First-principles data

formula; space group; case; functional; remark; result
AtBr; Cmc2_1; -; HSE06 hybrid DFT; -; calculated smallest direct gap 1.58 eV
AuAsI; P-1; -; r²SCAN+rVV10; -; "ρ 7.31 g cm⁻³; decomposition energy ΔE_d (compound minus competing phases) 32 meV per atom; atomisation energy per atom 2.84 eV per atom"
Ni2O3(01-12) surface; R-3; -; r²SCAN+U; -; E_surf 1.2 J/m2
CuGe2O5; Pmma; temperature: 300; r²SCAN+rVV10; -; "four-phonon scattering fraction for heat-carrying modes at room temperature from the Boltzmann transport equation with r2SCAN 13.9 %; phonon MFP at 50% of cumulative κ_L at room temperature from the Boltzmann transport equation with r2SCAN 23.7 nm"
SnHfRb2Cs6O8; Pc; -; r2SCAN meta-GGA; -; mean atomic volume 25 A^3/atom
Ag2TeCl6; P-31m; -; r²SCAN+rVV10; -; mean atomic volume 25 A^3/atom
NiPbNa2O4; C2/c; -; Boltzmann equation in r²SCAN+U; without scattering by spins; "κ_L,max/κ_L,min at room temperature from the r²SCAN+U phonon BTE 1.64; κ_lat along the lowest-conductivity axis (T = 300 K, BTE, r²SCAN+U) 3.38 W/mK; average lattice thermal conductivity at room temperature (r2SCAN+U) 4.47 W/mK"
Cu4MgLi7Ge3Si; P-42m; -; r²SCAN+rVV10; -; "minimum principal-axis plasma energy ħω_p,min 5.99 eV; second-highest principal plasma energy divided by the highest 1; fraction of incident solar radiation absorbed by a flat surface 35 %; light transmittance τ_v of a layer of thickness 10 nm under daylight illumination 87 %; negative of the ratio of the real to the imaginary part of the permittivity at 633 nm 1.62; R(633 nm) 59 %"